Calculations on the (101) surface of NaBC4O8 (space group Cmcm) (ending in half a plane of O over half a plane of O, half a plane of C, half a plane of NaB, half a plane of C, half a plane of O, half a plane of O and 2 O, from the bulk band edges) with HSE06 yield an ionization potential of 8.99 eV.
Calculations on N at the O position in beta-V2O5 (crystallographic site 2e, x/a = 0.44, y/b = 0.25, z/c = 0.32) with HSE06 (remark: further charges may be stable) yield a transition level above valence band (+3/+2) of 1.26 eV, a transition level below conduction band (+3/+2) of 1.63 eV, a transition level above valence band (+2/-1) of 1.80 eV and a transition level below conduction band (+2/-1) of 1.09 eV.
Calculations on the AuYSi (0001) surface (space group P6_3/mmc, hexagonal) (terminated by a half layer of Y, with AuSi beneath) with r²SCAN yield a surface energy of 1.55 J/m².
With DD-RSH-CAM, we obtain for F on Se's site in Cd4Te3Se (space group Pmm2) a transition level above valence band (+1/-1) of 1.46 eV and a transition level below conduction band (+1/-1) of 0.32 eV.
With HSE06, we obtain for B at the Si position neighboring P at the Si position in sinoite (Si2N2O) (remark: shallow levels aren't counted) a highest stable charge of 1 e.
With HSE06, we obtain for the C12H12CdN12 (001) surface (space group P-1, triclinic) (terminated by H (out of CH), with N, C, H, C, NH, H, C, NH, C, H, H, C, NH, C, H, NH, C, H, C, N, N, CH and C beneath, from the bulk band edges) an ionization potential of 6.87 eV.
With r2SCAN with HSE06 band edges, we obtain for W at the Ta position in NbTaLi2O6 (space group R3, rhombohedral) (remark: further charges may be stable) a zero phonon line (hole capture at charge 0) of 4.17 eV, a relaxation energy (hole capture at charge 0) of 0.74 eV, a mean phonon energy (hole capture at charge 0) of 74 meV, a lower bound on the Huang Rhys factor (hole capture at charge 0) of 10.0, a classical barrier to nonradiative capture (hole capture at charge 0) of 3.96 eV and an emission peak if radiative (hole capture at charge 0) of 3.43 eV.
Calculations on Li at the Mg position in kieserite (MgSO4·H2O) (defect formation energy minimized over growth conditions) with r2SCAN with HSE06 band edges (remark: further charges may be stable) yield a formation energy with Fermi level at valence band top (charge 0) of 1.02 eV and a formation energy with Fermi level at valence band top (charge -1) of 3.04 eV.
With r²SCAN, we obtain for a random alloy of Co0.75Re0.25 (space group P63/mmc) a mean nearest neighbour distances (Co–Co) of 2.53 Å, a mean nearest neighbour distances (Co–Re) of 2.57 Å and a mean nearest neighbour distances (Re–Re) of 2.62 Å.
With r2SCAN+U, we obtain for the VZrO4 (101) surface (space group I4_1/a, tetragonal) (ZrO-terminated, with O beneath) a moment within spheres of topmost atoms (V) of 0.77 μB.
Calculations on the (10-11) surface of CaIn2P2 (space group P63/mmc) (ending in half a plane of CaIn2 over In) with r²SCAN yield a tensile surface stress averaged over directions of -0.1 N/m.
With r²SCAN, we obtain for the In2Ba3O6 (103) surface (space group I4/mmm, tetragonal) (Ba-terminated, with 2 O beneath) a surface energy of 0.98 J/m².
With HSE06, we obtain for C at the P position neighboring Mg at the In position in InP (remark: the host may rearrange around C_P–Mg_In(+2)) a binding energy (positive if they attract) (C_P(-1) + Mg_In(-1) + 4 h⁺ → C_P–Mg_In(+2)) of 0.21 eV.
Calculations on a random solid solution of GexAg1−xS (x = 0.875) (space group Pnma, orthorhombic) with r2SCAN+rVV10 yield a mixing energy of 24.9 meV/atom, an interaction parameter of 0.456 eV per shared site, a net spin moment of 0.00 μB/atom, a density of 4.39 g/cm³ and a volume above Vegard's law of -0.1 %.
With r²SCAN, we obtain for P at the Se position neighboring the W vacancy in 2H-WSe2 (remark: P_Se–v_W can rearrange into a lower defect) a transition level above valence band (-1/-2) of 0.80 eV.
Calculations on La at the Hf position neighboring Sc at the Hf position in HfO2 (space group Pca2_1, orthorhombic) with HSE06 (remark: the host may rearrange around La_Hf–Sc_Hf(+2)) yield a net spin moment (charge +2) of 2 μB.